Compound & Space group & Functional & Remark & net spin moment [Bohr magnetons per atom] \\
\hline
SmPO$_4$ (samarium(III) phosphate) & P6$_4$22, No. 181 & r²SCAN+rVV10 & 4f moments left out & 0.00 \\
Sn$_3$Au$_5$La$_2$ & C2/c, No. 15 & DFT (r2SCAN) & - & 0.00 \\
SiTeS & C2/m, No. 12 & r²SCAN+rVV10 & - & 0.00 \\
FePuSi$_2$ & Cmcm, No. 63 & DFT (r2SCAN) & - & 0.00 \\
Mg$_{12}$Sr & I4/mmm, No. 139 & DFT (r2SCAN) & - & 0.00 \\
NdPd2Ge & Pnma & DFT (r2SCAN) & 4f moments left out & 0.00 \\
CrBa$_{16}$Ge$_{16}$Si$_{15}$ & R3, No. 146 & DFT (r2SCAN) & the magnetic order is undecided & 0.09 \\
CdHgAsI & Pmma, No. 51 & r²SCAN+rVV10 & - & 0.00 \\
Mn5Ni8Sn3 & R-3m & DFT (r2SCAN) & - & 1.43 \\
Sn₄Ga₈Mg₃PbN₁₆ & No. 119 & r²SCANh & - & 0.00 \\
Cu$_2$ZnSiS$_4$ (CZSiS) & Pc, No. 7 & r²SCAN+rVV10 & - & 0.00 \\
LaOSe & Cmce, No. 64 & hybrid DFT (HSE06) & - & 0.00 \\
NiBe & Pm-3m & DFT (r2SCAN) & - & 0.00 \\
Co$_4$Cu$_3$CaO$_{12}$ & Im-3, No. 204 & DFT (r2SCAN) & the magnetic order is undecided & 0.05 \\
CdAsP & Pna2$_1$, No. 33 & hybrid DFT (HSE06) & - & 0.00 \\
GdMg2Ir & Cmcm & DFT (r2SCAN) & the magnetic order is undecided & 0.00 \\